First-principles data

Q: What does PBEsol ΔSCF on r²SCAN+rVV10 geometries give for an N atom (in C16H41HfN4; bonded to H, 2 C and Hf) of reacted Hf(NEt2)4 (turned into C16H41HfN4 (with H from the slab, on O)) on monoclinic HfO2(-111) hydroxylated to 2.3 bridged and 2.3 terminal OH groups/nm² (areal coverage of 0.57 per square nanometer) (remark: not checked against measurements; other products may be lower)?
A: The ΔEB(N 1s) vs. N bonded to 2 C and Hf in gas-phase Hf[N(C2H5)2]4 is 1.62 eV.